Calculated properties

G0W0 with spin-orbit coupling predicts that HgAg2SiSe3S (Pmn2_1, orthorhombic) has a calculated band gap of 1.33 eV. r2SCAN predicts that RhFeCa3O6 (R-3c, rhombohedral) has a density of 4.79 g/cm³, an energy above competing phases of 15 meV/atom and a cohesive energy of 5.42 eV/atom. RPBE gives the (010) ZnCu2SiSe3S surface (Cm, monoclinic) an adsorption energy of H by RPBE of 0.66 eV. r2SCAN+U predicts that NaMnFe2(PO4)3 (C2/c) has a volume of 11.6 Å³ per atom. an optimally tuned hybrid (PBE-based, with a spin-orbit correction) predicts that LiAg3O2 (Ibam) has a calculated excess of the least direct gap over the band gap, by the optimally tuned hybrid of 0.00 eV. r2SCAN+rVV10 gives the (110) rock salt EuO surface a work function of 2.15 eV. When EuO (Fm-3m) is measured, the work function is 2 eV. r2SCAN gives Er4S3 (R-3m) a density of 8.21 g/cm³, an energy above competing phases of 19 meV/atom and a states at Fermi level of 0.35 per eV per atom. r2SCAN+rVV10 gives In3PdMg (C2/m, monoclinic) a density of 7.09 g/cm³, an energy above competing phases of 66 meV/atom, a cohesive energy of 3.13 eV/atom and a states at Fermi level of 0.33 per eV per atom. the study of a defect (r2SCAN, against HSE06's band edges) gives interstitial Rh in PtGe64 (R-3m) a defect's formation energy in mid-gap, under the growth that favours it of 2.08 eV and an interstitial's formation energy in mid-gap, from its element of 0.82 eV. r2SCAN predicts that Mg in an interstitial position in Ge5Si11 (P1, triclinic) (remark: may include the filling of a band) has a binding energy of one added Mg atom of -2.40 eV and a voltage for one added Mg atom of -1.20 V. r2SCAN gives the (10-14) surface of CaGa2As2 (R-3m) a surface energy of 0.52 J/m². r2SCAN gives the (01-12) Al2Ca3O6 surface (R-3, rhombohedral) a surface energy of 1.20 J/m². HSE06, as a correction to r2SCAN gives the (100) surface of CaMo2O4 (I-4m2) an electron affinity by HSE06 of 4.44 eV and an ionisation energy by HSE06 of 6.22 eV. r2SCAN predicts that antiperovskite Sc3AlC (Pm-3m) has a shear modulus of 91 GPa and a Young's modulus of 212 GPa. PBE0 gives PdCa9Ba17O27 (Cm, monoclinic) a calculated band gap of 4.18 eV. r2SCAN+rVV10 gives the (01-15) ZrMgO3 surface (R-3, rhombohedral) a surface energy of 1.47 J/m².